Calculated properties

| formula | case | functional | remark | result |
|---|---|---|---|---|
| TiN(111), with a full layer of O in the places of the next N, and H on one O in three | C atom (in C6H16N, which has no bond to the surface; bonded to 3 H and C; one of 3 alike) of reacted NEt3 (turned into C6H16N (with H from the slab, with no bond to the surface)), coverage 1.08 per nm² | r²SCAN ΔSCF on r²SCAN+rVV10 geometries | not checked against measurements; an idealized termination; other products may be lower | initial-state part of the C 1s shift (relative to C bonded to 3 H and C in gaseous NEt3, after adding the adsorbate-free surface's work function) 1.18 eV |
| clean Ru(0001) | C atom (in C2H5Zn; bonded to 3 H and C) of the adsorbed product of the step ZnEt2 → ZnEt* + Et*, areal coverage of 0.99 per square nanometer | r²SCAN ΔSCF on r²SCAN+rVV10 geometries | not checked against measurements; the product may have lower forms | initial-state part of the C 1s shift (relative to C bonded to 3 H and C in gaseous ZnEt2, after adding the adsorbate-free surface's work function) 0.53 eV |